Calculated properties

With r²SCAN on HSE06 geometries, we obtain for Sn on Si's site next to interstitial Fe in diamond cubic Si (Fd-3m) (charge +1, spin 3/2, about C2v symmetry, nucleus: Si with 4 Si at 2.34 to 2.36 Å, 4.55 Å from the atom with the most spin, mean of 4 alike) (remark: the isotropic part lacks core polarization) a Si-29 contact hyperfine constant of -3.70 MHz and an anisotropic part b of the silicon-29 hyperfine interaction (where A∥ = a + 2b) of -0.55 MHz.

Calculations on the $\mathrm{Vac_{Si}}$–$\mathrm{Mg_{Si}}$ complex in 4H-silicon carbide (P6$_3$mc) (4H polytype, charge +1, spin 3/2, on the quasi-cubic site of Si and the quasi-cubic site of Si, about C1 symmetry, nucleus: Si with 4 C at 1.85 to 1.90 Å, 1.85 Å from the atom with the most spin) with PBEsol on HSE06 geometries (remark: a state with opposed spins is lower; the ground state is unsure; the isotropic part lacks core polarization) yield a Si-29 contact hyperfine constant of 12.3 MHz and an anisotropic part b of the silicon-29 hyperfine interaction (where A∥ = a + 2b) of 0.16 MHz.

With r²SCAN on HSE06 geometries, we obtain for the $\mathrm{Al_{Si}}$ defect in alpha-quartz silicon dioxide (charge +1, spin 1, about C2 symmetry, nucleus: Si with 4 O at 1.59 to 1.69 Å, 1.69 Å from the atom with the most spin, mean of 2 alike) (remark: HSE06, which gave the structure, may spread the hole too far; the isotropic part lacks core polarization) a Si-29 contact hyperfine constant of 13.2 MHz and an anisotropic part b of the silicon-29 hyperfine interaction (where A∥ = a + 2b) of 0.23 MHz.

Calculations on the $\mathrm{Pt_{Si}}$ defect in β-silicon nitride (charge -1, spin 1/2, about C1 symmetry, nucleus: Si with 4 N at 1.65 to 1.75 Å, 3.09 Å from the atom with the most spin) with HSE06 hybrid DFT (remark: the isotropic part lacks core polarization) yield a Si-29 contact hyperfine constant of -5.28 MHz and an anisotropic part b of the silicon-29 hyperfine interaction (where A∥ = a + 2b) of -0.71 MHz.